DFT results

LDA run on monoclinic C5H8Se3 in C2/c, #15, on the lattice of C5H8Te3 finished: electron effective mass m* = 2.41 m_e
AM05 run on Ba2Au2Te2Se in C2/m finished: computed smallest direct gap = 0.896 eV
PBEsol run on tetragonal C4 In1 Ti8 in I4/m, #87 finished: DOS within ~0.4 eV of EF = 0.606 states/eV per atom
LDA run on orthorhombic Cu1 Ir3 Zn4 in Pmmm, #47 finished: computed bandgap = 0.00 eV
CAM-B3LYP run on monoclinic Br3 In2 Na1 in C2/c, #15, C2 order with 56% unlike pairs finished: computed bandgap = 5.02 eV
r2SCAN run on orthorhombic C2 Nb1 Si1 in Pmc2_1, #26 finished: theoretical density = 5.094 g/cc, average distance from each atom to its closest neighbor = 1.923 angstrom, unit-cell edge length a = 3.286 angstrom, b = 6.119 angstrom, unit cell dimension c = 4.701 angstrom, average of the 4 shortest interatomic distances from the Nb site = 2.144 angstrom
SCAN+rVV10 run on Sc4Ir3RhPt4Zn4 in P-43m finished: DOS within ~0.4 eV of EF = 0.297 states/eV per atom
MACE-MPA-0 (machine-learned potential) run on SrLaAgS2Se in Cmcm (remark: without LO-TO splitting) finished: ω_max(Γ) = 247 cm^-1